First-principles data

crystal & case & functional & remark & result \\
\hline
amorphous SiO2 with 4.1 OH per nm² & surface O atom (bonded to Si, and to Si of the adsorbate; 0.4 Å below the adsorbate-free surface's top heavy atom) beside the adsorbed product of the step O-SiH(NMe2)2* → O-SiH(NMeCH2)* + HNMe2 (earlier: SiH(NMe2)3 binds at O-H and loses NMe2 as HNMe2), coverage 0.69 per nm² & HSE06 ΔSCF on r²SCAN+rVV10 geometries & its lab check passed, but had no case like this; one small patch, and a learned potential made the glass; the surface is metastable, as it has a lower form; the product may have lower forms & O 1s binding energy (referenced to the vacuum level of the adsorbate-free surface, calibrated to one measured line) 538.43 eV; O 1s relative binding energy (substrate line set to zero) 0.26 eV \\
hydroxylated monoclinic HfO2(-111), with 2.3 terminal OH and 2.3 bridging OH per nm² & surface O atom (bonded to Hf, and to Hf of the adsorbate; accepting an H bond from O; level with the adsorbate-free surface's top heavy atom) beside the adsorbed product of the step O-Hf(NMe2)3* + O3 → O-Hf(NMe2)2(NMeCH2-OOOH)* (earlier: Hf(NMe2)4 binds at O-H and loses NMe2 as HNMe2), coverage 0.76 per nm² & PBEsol ΔSCF on r²SCAN+rVV10 geometries & its lab check passed, but had no case like this; the product may have lower forms & O 1s binding energy (referenced to the vacuum level of the adsorbate-free surface, calibrated to one measured line) 534.90 eV; O 1s relative binding energy (substrate line set to zero) -0.44 eV \\
surface-hydroxylated (0001) α-Al2O3 (areal density of bridging OH = 15.3 nm⁻²) & surface O atom (bonded to 2 Al, and to Ti of the adsorbate; accepting an H bond from O; level with the adsorbate-free surface's top heavy atom) beside the adsorbed product of the step O-H* + TiCl4 → O-TiCl3* + HCl, θ = 0.73 nm⁻² & PBEsol ΔSCF on r²SCAN+rVV10 geometries & its lab check passed, but had no case like this; the product may have lower forms & O 1s binding energy (referenced to the vacuum level of the adsorbate-free surface, calibrated to one measured line) 534.35 eV; O 1s relative binding energy (substrate line set to zero) 0.00 eV \\
O-terminated TiN(111) (1 ML of O on the sites of the next N layer, with H on one third of the O atoms) & O atom (in HO2; bonded to H and O, and to Ti of the surface) of reacted O2 (turned into HO2 (with H from the slab, on Ti)), θ = 1.08 nm⁻² & RPBE ΔSCF on r²SCAN+rVV10 geometries & its lab check passed, but had no case like this; an idealized termination; other products may be lower & O 1s XPS peak position on a Fermi-referenced binding-energy scale calibrated with one measured line 533.19 eV \\
Mo(110) with one threefold-site O atom per two top-layer Mo atoms (2×1 periodicity) & surface O atom (bonded to 3 Mo, and to Mo of the adsorbate; 0.1 Å above the adsorbate-free surface's top heavy atom) beside reacted Mo(C6H6)2 (split into C6H6Mo (on Mo and O) and C6H6 (with no bond to the surface)), θ = 0.89 nm⁻² & r²SCAN ΔSCF on r²SCAN+rVV10 geometries & its lab check passed, but had no case like this; other products may be lower & O 1s XPS peak position on a Fermi-referenced binding-energy scale calibrated with one measured line 530.72 eV \\
clean amorphous InGaZnO4 & surface O atom (bonded to Ga, Zn and In, and to Ru of the adsorbate; 2.0 Å below the adsorbate-free surface's top heavy atom) beside intact adsorbed RuO4, θ = 0.86 nm⁻² & HSE06 ΔSCF on r²SCAN+rVV10 geometries & its lab check passed, but had no case like this; one small patch, and a learned potential made the glass & O 1s binding energy (referenced to the vacuum level of the adsorbate-free surface, calibrated to one measured line) 536.29 eV; O 1s relative binding energy (substrate line set to zero) 0.24 eV \\
bare W(110) & O atom (bonded to C, and to 2 W of the surface) of intact adsorbed EtCOOH, coverage 0.88 per nm² & r²SCAN ΔSCF on r²SCAN+rVV10 geometries & its lab check passed, but had no case like this & O 1s XPS peak position on a Fermi-referenced binding-energy scale calibrated with one measured line 531.55 eV \\
Mo(110)/a-Al2O3/Mo(110) MIM structure with 6.2 added oxygen atoms per nm² & O atom (bonded to 3 Al at 1.95 to 2.02 Å and 2 Mo at 2.41 to 2.50 Å; 2.7 Å from the defect's centre; 2.2 Å into the amorphous Al2O3 from the electrode's outer plane) at an O vacancy (1.2 Å outside the electrode's outer plane) in a stack & LAK ΔSCF on r²SCAN geometries & atoms' shifts narrowly missed their lab check; one small model of the interface; the stack has a lower, rebuilt form; the oxide's binding energies are probably too high & Fermi-level-referenced O 1s binding energy (calibrated with one measured line) 530.48 eV \\
bare Ru(0001) surface & O atom (in O2Ru; bonded to Ru) of reacted RuO4 (split into O2Ru (on Ru) and 2 × O (on Ru)), θ = 0.99 nm⁻² & RPBE ΔSCF on r²SCAN+rVV10 geometries & its lab check passed, but had no case like this; other products may be lower & O 1s XPS peak position on a Fermi-referenced binding-energy scale calibrated with one measured line 529.35 eV \\
Si(100)-(2×1), with one OH and one H on each dimer, and every OH on the same side of the row & O atom (in a molecule with no bond to the surface; bonded to C; accepting an H bond from O) of intact adsorbed HCOOH, coverage 0.85 per nm² & PBEsol ΔSCF on r²SCAN+rVV10 geometries & at best metastable, as a reacted form is lower; less sure, as electrons probably drifted into a level that the hole pulls down & O 1s binding energy (referenced to the vacuum level of the adsorbate-free surface, calibrated to one measured line) 536.95 eV \\
bare m-ZrO2(-111) surface & surface O atom (bonded to 3 Zr, and to C of the adsorbate; 0.4 Å below the adsorbate-free surface's top heavy atom) beside intact adsorbed acetic acid, θ = 0.75 nm⁻² & r²SCAN ΔSCF on r²SCAN+rVV10 geometries & its lab check passed, but had no case like this; at best metastable, as a reacted form is lower & O 1s binding energy (referenced to the vacuum level of the adsorbate-free surface, calibrated to one measured line) 536.69 eV; O 1s relative binding energy (substrate line set to zero) 1.54 eV; ΔBE_initial(O 1s) vs. substrate peak 0.79 eV; final-state component of the O 1s CLS (referenced to the substrate line) 0.75 eV \\
Al2O3/GaN(0001) interface & mean line of the regular O atoms inside the amorphous Al2O3 in a stack & PBEsol ΔSCF on HSE06 geometries & one small model of the interface; the glass has partly ordered & O 1s core-level binding energy with respect to the valence band maximum of GaN, calibrated against one experimental line 530.33 eV \\
gaseous tris(acetylacetonato)cobalt (Co(acac)3) & O atom (bonded to C and Co; one of 6 alike), gas phase, single molecule & HSE06 ΔSCF on r²SCAN+rVV10 geometries & - & O 1s binding energy (referenced to the vacuum level, calibrated to one measured line) 536.61 eV; oxygen 1s core-electron binding energy shift (ΔCEBE) from O bonded to 2 H in gaseous H2O -3.29 eV \\
amorphous InGaZnO4 capped with amorphous HfO2 & mean line of the regular O atoms inside the amorphous HfO2 in a stack & PBEsol ΔSCF on HSE06 geometries & one small model of the interface; the band offset between the layers probably has the wrong sign & EB(O 1s) with respect to the VBM of a-InGaZnO4, calibrated with a single experimental peak 528.32 eV \\
O-covered Ir(111) (0.25 ML, fcc sites, 2×2) & surface O atom (bonded to Ir, and to C of the adsorbate; 0.8 Å above the adsorbate-free surface's top heavy atom) beside intact adsorbed pyrrole, θ = 0.98 nm⁻² & r²SCAN ΔSCF on r²SCAN+rVV10 geometries & its lab check passed, but had no case like this; a bond of the surface opens & O 1s XPS peak position on a Fermi-referenced binding-energy scale calibrated with one measured line 530.07 eV \\